DFT results

bare C54-TiSi2(001), HfCl4 adsorbed on a full inhibitor layer of butylphosphonic acid (bound by BuPO3H2 → PC4H10O3* + H*; 3.8 per nm²), 1.57 nm² cell / r²SCAN+rVV10 (remark: not checked against measurements; the slab has a lower form) / E_ads of the molecule (negative = bound): -1.36 eV
the gas-phase reaction Mo(cyclo[CH2CHCHCHCHCHCH])(CO)2 + Si(OH)(NH2)3 → MoH(cyclo[CH2CHCHCHCHCHCH])(OSi(NH2)3)(CO)2, second reactant: a molecular model of a silanol on nitride; surface modeled: silicon nitride / ωB97X-D3(BJ) / hydrogen–oxygen distance across the broken bond in the product: 3.53 Å / Mayer bond order (MBO) of the cleaved H–O bond in the product: 0.00 / d(Mo–H) of the new bond in the product: 1.71 Å / Mo–H Mayer bond order in the product (new bond): 0.79 / d(Mo–O) of the new bond in the product: 2.07 Å / Mo–O Mayer bond order in the product (new bond): 0.65
bcc W(110)/N-terminated NaCl-type TiN(111) (3 atomic layers)/bcc W(110) stack, listed from the bottom up, matched at 10:9:10 surface cells, strained by up to 1.3%, close-packed rows parallel / r2SCAN meta-GGA (remark: an idealized interface) / interlayer distance from the TiN to the overlying W: 1.26 Å / shortest N-W distance across the top TiN/W interface: 2.07 Å / shortest Ti-W distance across the top TiN/W interface: 2.78 Å
gas-phase dissociation MoCpCl2⁻ → MoCpCl⁻ + Cl / ωB97M-V//ωB97X-D3(BJ) (remark: not checked against measurements) / reaction energy for dissociation at 0 K: 4.76 eV
monoclinic Ga2O3, point defect B_Ga, on the 4i site with 4 O neighbours at a mean 1.85 Å / r2SCAN meta-GGA / no. of unpaired electrons for defect charge +1: 1 / no. of unpaired electrons for defect charge 0: 0.0
aqueous [Ru(NH3)6]²⁺, octahedral, singlet / ωB97M-V/SMD//B3LYP-D4 with no outer waters / HOMO energy level (E_HOMO): -7.394 eV / orbital energy of the possibly diffuse LUMO: 0.695 eV / implicit-solvent free energy of solvation: -780.0 kJ mol⁻¹ / dipole moment (origin at the center of mass): 0.16 D
antiparallel bilayer of PtSe2 on SnS2 midway between AbC AcB and AbC BaC stacking, sites lettered from the bottom, anions in capitals, strained to a common lattice / rev-vdW-DF2 (remark: not checked against measurements) / potential step ΔV (upper minus lower vacuum): 16.0 mV
rutile-type TiO2 with 1 substitutional Gd on the Ti sublattice and 1 interstitial H per 8-formula-unit cell, lowest arrangement found, stress-free, space group P1, the ideal rutile cell's axes a ≤ b / r²SCAN+rVV10 (remark: this method missed its lab check; the cell is polar, so this may be a frozen ferroelectric's response; undoped rutile TiO2 comes out much too soft) / soft-mode frequency ωs in the a direction: 189 cm⁻¹ / polar soft-mode frequency ωSM along b: 189 cm⁻¹ / frequency of the soft mode polarized along c: 112 cm⁻¹ / ratio of the soft-mode dielectric strength to the ionic permittivity along a: 0.29 / soft-mode fraction of the ionic dielectric constant along b: 0.28 / fraction of the c-axis ionic permittivity due to the soft mode: 0.30